Calculated properties

* monoclinic Co1 Nb1 Si2 Ti1 (space group C2/m): DFT-HSE06 ΔHf -0.71 eV per atom
* tetragonal Nb1 Pd12 Ta1 Zn2 (space group I4/mmm): r2SCAN+SOC (remark: doubtful: it includes the strain energy of another functional's geometry) ΔHf -0.47 eV per atom
* monoclinic Mo3 S5 Se5 W2 (space group Cm): r2SCAN+rVV10 ΔHf -0.87 eV per atom
* rhombohedral Ag1 Cl1 (space group R3m): rev-vdW-DF2 (remark: doubtful: it includes the strain energy of another functional's geometry) ΔHf -0.53 eV per atom; vs observed: Ag1 Cl1 (cubic, Fm-3m): formation enthalpy -127 kJ/mol (298 K)